compound, space group, case, method, remark, result, experimental value
(101)-oriented tetragonal InSe₂Tl surface, "I4/mcm, No. 140", 10.4 Å thin film, HSE06@PBE, -, electron affinity 3.30 eV, -
Hf2Au, I4/mmm, "(001) surface, 5.8 Å film", DFT (r2SCAN), -, density of states within about 0.2 eV of the Fermi level 1.889 states/eV per atom, -
(110)-oriented NaCl-type GdS surface, -, 7.8 Å thin film, SevenNet-l3i5 (machine-learned potential), not the ground state, surface energy 0.98 J/m2, -
AsGaIn₄PSb₃, "Cm, No. 8", -, PBE0, doubtful: it includes the strain energy of another functional's geometry, energy of mixing from In4GaAs2Sb3 and In4GaP2Sb3 in the Cm structure 0.283 meV/atom, -
SnCu, -, "(10-10) film, about 7 Å thick, with Au for the outermost Sn", DFT (PBE), -, work function 4.95 eV, -
NiPtAl14, Cmmm, -, PBE+rVV10L, -, density of states within about 0.4 eV of the Fermi level 0.355 states/eV per atom, -
I₆MgSn, -, sheet, PBE+D3, -, electron affinity 5.38 eV, -
Sb2Te3, R-3m, -, PBE+D3(BJ), -, lattice constant a 4.273 Å; lattice constant c 29.79 Å; density 6.622 g/cm³; mean distance to the nearest neighbour 3.035 Å; mean distance from Sb to its 6 nearest neighbours 3.078 Å, "a = 4.25, c = 30.4 Å (tetradymite type, hexagonal axes), density 6.44 g/cm³ (298 K)"
HfWO4, Cmmm, "(010) surface, 14.0 Å film", DFT (LDA), doubtful: it includes the strain energy of another functional's geometry, surface energy 1.09 J/m2, -
Al5NP4, Imm2, "(100) surface, 3.7 Å film", HSE06@PBE, -, electron affinity 3.52 eV, -
STeW, "C2/m, No. 12", "sheet, 2 ML", GLLB-SC, -, calculated band gap 1.44 eV, -
Ga5P2As3, Imm2, "(100) surface, 3.9 Å film", HSE06@PBE, -, ionization potential 5.81 eV, -
(010)-oriented ordered W₀.₇₅Mo₀.₂₅ surface, "Cmmm, No. 65", 6.7 Å thin film, DFT (PBE), -, work function 4.91 eV, -
Janus SnSSe, P3m1, "P substituting for Se, under +0.75% of biaxial strain in the (0001) plane, 1 in 9", DFT (LDA), doubtful, net spin moment of the cell 0.379 μB; largest spin moment on one atom 0.173 μB, -
(110)-oriented Sb₂SnZn surface, "I4̄2d, No. 122", 4.5 Å thin film, DFT (PBEsol), -, surface energy 0.47 J/m2, -
(100)-oriented ordered Ta₀.₅Nb₀.₅P surface, "Imm2, No. 44", 10.0 Å thin film, DFT (PBE), -, work function 4.63 eV, -